YZrSbO<sub>6</sub> [P-31c]
functional: r2SCAN
modulus of rigidity (G): 73.0 GPa
modulus of elasticity in tension: 189 GPa
negative ratio of transverse to axial strain: 0.29
crystallographic density D<sub>x</sub>: 5.52 g/cm³
bulk modulus under hydrostatic loading: 145 GPa
universal elastic anisotropy index: 0.50